First-principles data

pristine anatase TiO2(101), F atom (bonded to Cl) of intact adsorbed ClF3, θ = 0.86 nm⁻² by r2SCAN+rVV10 (remark: at best metastable, as a reacted form is lower) -> interatomic distance between bonded F and Cl atoms 1.68 Å, height above the topmost non-hydrogen atom of the adsorbate-free surface 3.1 Å